| Formula | Space group | Case | Functional | Result |
|---|---|---|---|---|
| rhombohedral HgGa2Si6Se2 | R-3m, no. 166 | - | hybrid DFT (HSE06) | smallest vertical energy difference, up to 5 eV, between the electron band and the next band near the conduction band edge in HSE06 0.25 eV; limited electron m*_DOS (HSE06) 1.10 m₀ |
| tetragonal PbSe | I41/amd, no. 141 | - | hybrid DFT (HSE06) | smallest vertical energy difference, up to 5 eV, between the electron band and the next band near the conduction band edge in HSE06 0.13 eV |
| Cd4OS3 | Pmn21 | - | hybrid DFT (HSE06) | smallest vertical energy difference, up to 5 eV, between the electron band and the next band near the conduction band edge in HSE06 1.66 eV; HSE06 mean effective mass m* of the heavier charge carrier 1.15 m₀ |
| cubic Bi2O3 | Fd-3m, no. 227 | - | hybrid DFT (HSE06) | smallest vertical energy difference, up to 5 eV, between the electron band and the next band near the conduction band edge in HSE06 0.00 eV |
| orthorhombic InSbS3 | Pnma, no. 62 | carriers: electrons | hybrid DFT (HSE06) | smallest vertical energy difference, up to 5 eV, between the electron band and the next band near the conduction band edge in HSE06 0.19 eV |
| beta-In2Se3 | R-3m, no. 166 | - | hybrid DFT (HSE06) | smallest vertical energy difference, up to 5 eV, between the electron band and the next band near the conduction band edge in HSE06 2.50 eV; limited electron m*_DOS (HSE06) 1.07 m₀ |
| orthorhombic ZnInNS | Pmn21, no. 31 | - | hybrid DFT (HSE06) | smallest vertical energy difference, up to 5 eV, between the electron band and the next band near the conduction band edge in HSE06 2.34 eV |
| tetragonal Be4Si3P2Se3 | P-4m2, no. 115 | - | hybrid DFT (HSE06) | smallest vertical energy difference, up to 5 eV, between the electron band and the next band near the conduction band edge in HSE06 0.56 eV |
| rhombohedral ZnGe2Se | R3m, no. 160 | - | hybrid DFT (HSE06) | smallest vertical energy difference, up to 5 eV, between the electron band and the next band near the conduction band edge in HSE06 1.00 eV |
| rhombohedral AlGeS | R-3m, no. 166 | - | hybrid DFT (HSE06) | smallest vertical energy difference, up to 5 eV, between the electron band and the next band near the conduction band edge in HSE06 0.16 eV; limited electron m*_DOS (HSE06) 1.89 m₀ |
| orthorhombic GeS | Pnma | carriers: electrons | hybrid DFT (HSE06) | smallest vertical energy difference, up to 5 eV, between the electron band and the next band near the conduction band edge in HSE06 1.29 eV; in-plane m*_e,max/m*_e,min (HSE06) 5.6; HSE06 conduction-band effective mass m* along the light-mass direction in the layer plane 0.13 m₀ |
| trigonal HfSeS | P3m1, no. 156 | - | hybrid DFT (HSE06) | smallest vertical energy difference, up to 5 eV, between the electron band and the next band near the conduction band edge in HSE06 2.71 eV; limited electron m*_DOS (HSE06) 1.98 m₀ |
| orthorhombic GaAs5 | Pbam, no. 55 | carriers: electrons | hybrid DFT (HSE06) | smallest vertical energy difference, up to 5 eV, between the electron band and the next band near the conduction band edge in HSE06 0.00 eV; limited electron m*_DOS (HSE06) 0.48 m₀ |
| hexagonal Ga2Al7As9 | P63cm, no. 185 | carriers: electrons | hybrid DFT (HSE06) | smallest vertical energy difference, up to 5 eV, between the electron band and the next band near the conduction band edge in HSE06 0.00 eV; limited electron m*_DOS (HSE06) 0.20 m₀ |
| orthorhombic GeSe | - | carriers: electrons | hybrid DFT (HSE06) | smallest vertical energy difference, up to 5 eV, between the electron band and the next band near the conduction band edge in HSE06 0.92 eV; in-plane m*_e,max/m*_e,min (HSE06) 5.4; HSE06 conduction-band effective mass m* along the light-mass direction in the layer plane 0.11 m₀ |
| rhombohedral ordered MgSe0.5S0.5 | R-3m, no. 166 | - | hybrid DFT (HSE06) | smallest vertical energy difference, up to 5 eV, between the electron band and the next band near the conduction band edge in HSE06 0.89 eV; limited electron m*_DOS (HSE06) 1.32 m₀ |